{"formula": "Zr₂IrSi₂", "sg": "P4/mbm", "xc": "r2SCAN", "imaginary part of the interband dielectric function at 3 eV": 20, "imaginary part of the interband dielectric function at 5 eV": 10}
{"formula": "Li₂CeSnCl₈", "sg": "P1̄", "xc": "r²SCAN+rVV10", "mean Bader charge on lithium atoms [e]": 0.90, "mean Bader charge on cerium atoms [e]": 2.20, "mean Bader charge on tin atoms [e]": 1.41, "mean Bader charge on chlorine atoms [e]": -0.68}
{"formula": "Bi2CuRhO6", "sg": "P21/c", "xc": "r2SCAN", "ΔH_f [eV/atom]": -1.02}
{"formula": "Li₄NiPd₃O₈", "sg": "C2/m", "xc": "r²SCAN+U", "electron effective mass for density of states calculations [m0]": 0.70, "N_c at 300 K [cm^-3]": 1.5e+19, "separation between the lowest conduction band and the next one of the same spin [eV]": 0.13, "m_h [m0]": 2.3, "density-of-states mass m_d* for holes [m0]": 3.3, "N_v at 300 K [cm^-3]": 1.5e+20}
{"formula": "WPd₆Pt₂", "sg": "C2/m", "xc": "r2SCAN", "elastic tensor component C44 [GPa]": 112, "elastic tensor component C55 [GPa]": 101, "elastic tensor component C66 [GPa]": 113, "elastic tensor component C15 [GPa]": -3.7, "elastic tensor component C25 [GPa]": 3.1, "elastic tensor component C35 [GPa]": -2.5}
{"formula": "Ca₂ScPt₄Ge₃", "sg": "P4̄m2", "xc": "r2SCAN", "ΔH_f [eV/atom]": -0.96}
{"formula": "LiMn₂TiO₆", "sg": "P1", "xc": "HSE06", "maximum absolute local magnetic moment on Mn (atomic-sphere integration) [μB]": 3.33}
{"formula": "Tl₂SrZrSe₄", "sg": "P2/m", "xc": "r²SCAN+rVV10", "ΔE(VB1–VB2) [eV]": 1.01}
{"formula": "C₃₂H₂₀N₄", "sg": "P1̄", "xc": "HSE06", "calculated E_gap [eV]": 2.30}
{"formula": "norsethite BaMg(CO₃)₂", "sg": "R3̄m", "xc": "r2SCAN", "mean Bader charge on barium atoms [e]": 1.69, "mean Bader charge on magnesium atoms [e]": 1.79, "mean Bader charge on carbon atoms [e]": 2.38, "mean Bader charge on oxygen atoms [e]": -1.37}
{"formula": "La₁₄ZnIn", "sg": "P4/mmm", "xc": "r2SCAN", "shear modulus of elasticity [GPa]": 18.1, "Young's modulus [GPa]": 44.4, "Poisson ratio": 0.23, "calculated density [g cm⁻³]": 6.37, "bulk modulus B [GPa]": 26.9, "universal anisotropy factor A_U": 0.70}
{"formula": "Mg₂FeNi₅B₂", "sg": "P4/mbm", "xc": "r2SCAN", "shortest Ni–B bond length [Å]": 2.03, "shortest Mg–B bond length [Å]": 2.47, "shortest Fe–Ni bond length [Å]": 2.48}
{"formula": "TlAg₂IBr₂", "sg": "P2₁/m", "xc": "r²SCAN+rVV10", "DOS-weighted average of E − E_VBM over occupied I 5p states [eV]": -2.07, "Br 4p PDOS per atom integrated over occupied states": 5.5, "DOS-weighted average of E − E_VBM over occupied Br 4p states [eV]": -1.83}
{"formula": "Ca2NiSi", "sg": "R3m", "xc": "HSE06", "calculated E_gap [eV]": 0.00}
{"formula": "CeAgH₂Br₈", "sg": "P1̄", "xc": "r²SCAN+rVV10 shifted to the HSE06 gap", "calculated absorption edge offset above E_g [eV]": 0.02, "threshold energy for direct absorption of 10 per micrometer [eV]": 1.16, "absorption coefficient at 589 nm from direct transitions [per μm]": 8.2, "ideal solar cell efficiency for a 0.5 μm thick absorber with direct absorption only [%]": 32.3}
{"formula": "Ba₂Ag₅AmS₆", "sg": "C2/m", "xc": "r2SCAN", "electronic density of states at the Fermi level N(E_F) [per eV per atom]": 0.15}